{"formula": "cinnabar-type HgSe", "sg": "P3221", "case": "+3.6% shear strain between [11-20] and [1-100]", "xc": "GW (G0W0 from HSE06)", "onset of strong absorption (10 per μm) [eV]": 2.898, "reflectance at 589 nm [%]": 29.99, "refractive index at 589 nm": 3.415, "extinction coefficient at 589 nm": 0.137, "refractive index at 193 nm": 1.467, "extinction coefficient at 193 nm": 2.140, "experiment": "unstrained HgSe (F-43m): refractive index = 3.46 (at 589 nm)"}
{"formula": "LuCd2SbO6", "sg": "#12", "case": "lattice fixed to that of Ca2LuSbO6", "xc": "DFT (r2SCAN)", "onset of strong absorption (10 per μm) [eV]": 3.745, "reflectance at 589 nm [%]": 14.34, "refractive index at 589 nm": 2.219, "extinction coefficient at 589 nm": 0.017, "refractive index at 193 nm": 2.209, "extinction coefficient at 193 nm": 0.516}
{"formula": "AuS2TaO7", "sg": "#63", "case": "lattice fixed to that of AgS2TaO7", "xc": "HSE06+D3(BJ)", "onset of strong absorption (10 per μm) [eV]": 4.702, "reflectance at 589 nm [%]": 11.62, "refractive index at 589 nm": 2.034, "extinction coefficient at 589 nm": 0.000, "refractive index at 193 nm": 2.633, "extinction coefficient at 193 nm": 0.968}
{"formula": "BiLaSrBaO6", "sg": "#8", "case": "lattice fixed to that of BaSrLaTaO6", "xc": "GW (G0W0 from r2SCAN)", "onset of strong absorption (10 per μm) [eV]": 4.965, "reflectance at 589 nm [%]": 11.08, "refractive index at 589 nm": 1.998, "extinction coefficient at 589 nm": 0.000, "refractive index at 193 nm": 1.888, "extinction coefficient at 193 nm": 0.193}
{"formula": "CdGeMg2O4", "sg": "Pmm2", "case": "on the lattice of CdSnMg2O4", "xc": "hybrid DFT (HSE06)", "onset of strong absorption (10 per μm) [eV]": 2.386, "reflectance at 589 nm [%]": 18.95, "refractive index at 589 nm": 2.539, "extinction coefficient at 589 nm": 0.076, "refractive index at 193 nm": 1.861, "extinction coefficient at 193 nm": 0.544}
{"formula": "ordered Ti0.5Zr0.5S1.75Se0.25", "sg": "#156", "case": "lattice fixed to that of Hf2Zr2S7Se", "xc": "rev-vdW-DF2", "onset of strong absorption (10 per μm) [eV]": 1.224, "reflectance at 589 nm [%]": 43.13, "refractive index at 589 nm": 3.346, "extinction coefficient at 589 nm": 2.155, "refractive index at 193 nm": 1.371, "extinction coefficient at 193 nm": 1.712}
{"formula": "ordered Mg0.25Cd0.5Hg0.25S", "sg": "#121", "case": "ε_[100] = -0.8%, uniaxial", "xc": "DFT (PBEsol)", "onset of strong absorption (10 per μm) [eV]": 2.617, "reflectance at 589 nm [%]": 22.34, "refractive index at 589 nm": 2.759, "extinction coefficient at 589 nm": 0.284, "refractive index at 193 nm": 2.122, "extinction coefficient at 193 nm": 1.521}
{"formula": "tetragonal strontium stannate", "sg": "#140", "case": "under an applied pressure of 3 GPa", "xc": "DFT (r2SCAN)", "onset of strong absorption (10 per μm) [eV]": 4.333, "reflectance at 589 nm [%]": 11.11, "refractive index at 589 nm": 2.000, "extinction coefficient at 589 nm": 0.000, "refractive index at 193 nm": 2.294, "extinction coefficient at 193 nm": 0.301}